KAgLa2Cd2F12 (space group P-6) by hybrid DFT (HSE06) => ΔH_mix relative to KLaCdF6 (P-6) and AgLaCdF6 (P-6) 0.726 meV atom⁻¹